Rh(cod)Cp adsorbed on Rh(211) precovered with 7.9 NH per nm², 1.78 nm² cell, cod: 1,5-cyclooctadiene; rev-vdW-DF2; net Bader charge of the adsorbate -0.06 e; change in work function due to adsorption -0.08 eV; highest harmonic vibrational frequency of the adsorbate 3150 cm⁻¹
SiN(CH3)2 adsorbed on Ni/Si-terminated NiSi(010) (axes b < a < c); rev-vdW-DF2; net Bader charge of the adsorbate -0.20 e; ΔΦ upon adsorption (1 adsorbate per 1.16 nm²) -0.78 eV; highest harmonic vibrational frequency of the adsorbate 3025 cm⁻¹
CHOH adsorbed on (111)-oriented iridium after prior adsorption of 1.9 C₅H₅ groups per nm², cell cross-section 1.61 nm^2; rev-vdW-DF2 (remark: the layer has a lower arrangement that the search missed); net Bader charge of the adsorbate 0.03 e; change in work function due to adsorption 0.02 eV; highest harmonic vibrational frequency of the adsorbate 3058 cm⁻¹
CH3 adsorbed on Al-terminated RuAl(100) precovered with 22.3 Ru per nm², 1.07 nm² cell; rev-vdW-DF2 (remark: the surface itself rearranges; the layer rearranges into a lower form than its reference; the layer is metastable); net Bader charge of the adsorbate -0.27 e; change in work function due to adsorption -0.21 eV; highest harmonic vibrational frequency of the adsorbate 3002 cm⁻¹